First-principles data

Q: What does AM05 give for TiGeSi2O8 in C2, No. 5 (remark: doubtful: it includes the strain energy of another functional's geometry)?
A: The alloy formation enthalpy from the C2221 parent compounds GeSiO4 and TiSiO4 is 16.51 meV per atom.